Computed values

With transition-state theory on r2SCAN-D4//PBE0-D3(BJ), we obtain for the gas-phase reaction Rh(Me-amd)(C2H4)2 + NH3 → Rh(NH2)(C2H4)2 + HMe-amd (Me-amd: N,N'-dimethylacetamidinato) (remark: not checked against measurements; the saddle lies below the separated products; the barrier from the reactants' complex may be much higher) a log10 k_eff (s⁻¹) per molecule at 100 Pa co-reactant pressure and 300 °C of -2.5 and a log10 k_eff (s⁻¹) per molecule at 100 Pa co-reactant pressure and 400 °C of -0.7.
With transition-state theory on r2SCAN-D4//PBE0-D3(BJ), we obtain for the gas-phase reaction Mo(iPr-amd)3 + NH3 → Mo(NH2)(iPr-amd)2 + HiPr-amd (iPr-amd: N,N'-diisopropylacetamidinato) (remark: not checked against measurements; the saddle lies below the separated products; a ground state's spin is unsure; the barrier from the reactants' complex may be much higher) a log10 k_eff (s⁻¹) per molecule at 100 Pa co-reactant pressure and 200 °C of -0.8, a log10 k_eff (s⁻¹) per molecule at 100 Pa co-reactant pressure and 300 °C of 0.8 and a log10 k_eff (s⁻¹) per molecule at 100 Pa co-reactant pressure and 400 °C of 1.0.